Calculated properties

clean W(110), ordered monolayer of the thiol C11H22S (R-SH → RS* + ½ H2, R = undec-10-enyl), 4.72 molecules/nm², 1 per cell by BEEF-vdW on rev-vdW-DF2 geometries (remark: this kind of calculation missed its lab check; such changes were mostly too negative) -> Φ_coated − Φ_uncoated -1.78 eV